First-principles data

| Formula | Symmetry | Theory | Remark | Result |
|---|---|---|---|---|
| KLiHgS2 | I-4m2 | G0W0@r2SCAN (with r2SCAN's spin-orbit coupling added) | - | minimum vertical band gap from one-shot GW with spin-orbit coupling 2.36 eV; lowest direct bandgap relative to the fundamental bandgap (one-shot GW with spin-orbit interaction) 0.00 eV |
| GaSbO4 | I41md | r²SCAN | - | theoretical band gap 1.7 eV |
| KGdIrH6 | F-43m | r²SCAN | the magnetic order is undecided | magnetic moment 0.0 μB/atom |
| Cs$_{2}$HgO$_{2}$ | I4/mmm | G0W0 with spin-orbit coupling | - | theoretical band gap 4.1 eV |
| CaIrGe$_{2}$ | Cmcm | r²SCAN | - | average volume per atom 20 Å³ per atom |
| Ce2RuN3H | Immm | r²SCAN | the magnetic order is undecided | maximum local magnetic moment 0.12 μ_B; magnetization 0.05 T; abs((N_↑ − N_↓)/(N_↑ + N_↓)) at E$_{F}$ 29 %; energy of the lowest non-ferromagnetic order relative to the ferromagnetic state 0.0 meV per magnetic atom |
| LuIn$_{2}$ | P6/mmm | PBEsol | - | logarithmically averaged phonon energy ħω_log 7.9 meV; defect-free London length λ$_{L}$ 48 nm; clean-limit coherence length 2087 nm; λ$_{ep}$⟨(ħω)²⟩ 44 meV² |
| BaMg$_{4}$Pt | Cmcm | r2SCAN+rVV10, for the best-conducting or the mean polarisation | - | energy of the first plasmon for the polarisation of highest conductivity or averaged over polarisations 9.03 eV |